Ir6CrTi (space group P-6m2), neutral point defect C_i, supercell size: 24 atoms, reference: pure elements by r²SCAN+rVV10 (remark: doubtful: it includes the strain energy of another functional's geometry) → defect formation energy 1.89 eV
K3Cu2O4 (space group Cmcm), neutral H interstitial, 36-atom cell, from the pure elements by MACE-MPA-0 (machine-learned potential) → defect formation energy -0.44 eV
CsMg2Zn2As3 (space group P-4m2), neutral Cs interstitial, 32-atom cell, from the pure elements by DFT-LDA → defect formation energy 5.19 eV
VNb2TaN4 (space group P-6m2), neutral point defect v_V, supercell size: 32 atoms, reference: pure elements by r2SCAN meta-GGA → defect formation energy 4.13 eV
Ni2AuZn (space group P4/mmm), neutral Ni vacancy, 32-atom cell, from the pure elements by r2SCAN meta-GGA (remark: doubtful) → defect formation energy 0.68 eV
Al5Cu4Ru (space group Cm), neutral point defect Ru_Al (next to 5 Al, 5 Cu and 1 Ru), supercell size: 30 atoms, reference: pure elements by HSE06 hybrid DFT (remark: doubtful: it includes the strain energy of another functional's geometry) → defect formation energy 1.77 eV
Al2Ga3N2P3 (space group I-4m2), neutral point defect Li_i, supercell size: 50 atoms, reference: pure elements by r²SCAN+SOC (remark: doubtful: it includes the strain energy of another functional's geometry) → defect formation energy -0.31 eV
Zr3NbC4 (space group Cmmm), neutral Zr vacancy (site 1 of 2), 32-atom cell, from the pure elements by MS-B86bl (remark: doubtful: it includes the strain energy of another functional's geometry) → defect formation energy 7.61 eV
ordered Mg0.25Zn0.75Rh (space group R-3m), neutral point defect V_Zn (site 2 of 2), supercell size: 32 atoms, reference: pure elements by optB88-vdW (remark: doubtful: it includes the strain energy of another functional's geometry) → defect formation energy 3.07 eV
AlZr2Mg (space group P4/mmm), neutral point defect Al_Mg, supercell size: 36 atoms, reference: pure elements by DFT (PBEsol) → defect formation energy -0.65 eV
NiBa3Sb2O9 (space group P-3m1), neutral point defect Cu_i, supercell size: 30 atoms, reference: pure elements by WC (remark: doubtful: it includes the strain energy of another functional's geometry) → defect formation energy 2.96 eV
Zn4Mg2S5Se (space group Cm), neutral point defect V_Mg (site 1 of 2), supercell size: 36 atoms, reference: pure elements by r2SCAN meta-GGA → defect formation energy 6.14 eV
Pt9MnLa2 (space group P4/mmm), neutral point defect Mn_Pt (site 1 of 4), supercell size: 24 atoms, reference: pure elements by r2SCAN meta-GGA (remark: doubtful: it includes the strain energy of another functional's geometry) → defect formation energy -1.08 eV
AlCdLa3S7 (space group P63), neutral point defect V_S (site 2 of 3), supercell size: 24 atoms, reference: pure elements by r2SCAN meta-GGA → defect formation energy 3.02 eV
MoZnO4 (space group C2/m), neutral point defect Kr_i, supercell size: 24 atoms, reference: pure elements by r²SCAN+SOC → defect formation energy 2.60 eV
TiBr2 (space group C2/m), neutral point defect V_Br (site 2 of 2), 36-atom cell, Ti-rich growth conditions by rVV10 → defect formation energy 1.45 eV
Al2Ti5CN2 (space group R-3m), neutral point defect V_C, supercell size: 40 atoms, reference: pure elements by PET-OMat-S (machine-learned potential) → defect formation energy 2.88 eV
In3CoY8 (space group P63mc), neutral point defect Y_i, supercell size: 24 atoms, reference: pure elements by SCAN (remark: doubtful: it includes the strain energy of another functional's geometry) → defect formation energy 3.42 eV
VIn2MgO6 (space group R3), neutral point defect v_Mg, supercell size: 40 atoms, reference: pure elements by N12 (remark: doubtful: it includes the strain energy of another functional's geometry) → defect formation energy 4.20 eV
Sn4In2CuAu (space group P3m1), neutral point defect In_Cu, supercell size: 32 atoms, reference: pure elements by SG4 (remark: doubtful: it includes the strain energy of another functional's geometry) → defect formation energy 0.22 eV
SnTaZr2Se8, neutral point defect Sn_Se (site 7 of 8) in a sheet, supercell size: 36 atoms, reference: pure elements by DFT (PBEsol) → defect formation energy 0.98 eV
HfTa4VC4 (space group P2/m), neutral C vacancy (next to 2 Hf, 3 Ta and 1 V), 30-atom cell, from the pure elements by r²SCAN+SOC (remark: doubtful: it includes the strain energy of another functional's geometry) → defect formation energy 2.32 eV
AuFrSe (space group Cmcm), neutral point defect Au_i, supercell size: 24 atoms, reference: pure elements by HSE06 hybrid DFT (remark: doubtful: it includes the strain energy of another functional's geometry) → defect formation energy 1.88 eV
MgAu2ZnAl (space group P3m1), neutral Al-on-Mg antisite, 30-atom cell, from the pure elements by PET-OMAD-S (machine-learned potential) → defect formation energy 0.29 eV
Pd4MgBa2Sb3 (space group P-4m2), neutral point defect B_i, supercell size: 30 atoms, reference: pure elements by N12 (remark: doubtful: it includes the strain energy of another functional's geometry) → defect formation energy 2.28 eV
ordered CdS0.4Se0.2Te0.4 (space group Cm), neutral point defect V_S (site 1 of 2), supercell size: 30 atoms, reference: pure elements by N12 (remark: doubtful: it includes the strain energy of another functional's geometry) → defect formation energy 2.68 eV
Pt2S3 (space group R-3m), neutral point defect V_S (site 2 of 3), 30-atom cell, S-rich growth conditions by MS1 (remark: doubtful: it includes the strain energy of another functional's geometry) → defect formation energy 1.88 eV
GaIn5P6 (space group Cm), neutral point defect V_In (site 3 of 5), supercell size: 36 atoms, reference: pure elements by MACE-MPA-0 (machine-learned potential) → defect formation energy 2.57 eV
MgGeNb2O8 (space group Cm), neutral O vacancy (site 2 of 8), 36-atom cell, from the pure elements by mBEEF (remark: doubtful: it includes the strain energy of another functional's geometry) → defect formation energy 5.42 eV
V3FeGaSe8 (space group R3m), neutral Se vacancy (next to 1 Fe and 2 V), 26-atom cell, from the pure elements by r²SCAN+rVV10 (remark: doubtful: it includes the strain energy of another functional's geometry) → defect formation energy 1.86 eV
SnGa3Au4Ba2 (space group P-4m2), neutral point defect V_Ba, supercell size: 30 atoms, reference: pure elements by MACE-MPA-0 (machine-learned potential) → defect formation energy 2.96 eV
AgZn5Ga4 (space group R-3m), neutral Ag vacancy, 40-atom cell, from the pure elements by PET-MAD-S 1.6 (machine-learned potential) → defect formation energy 0.74 eV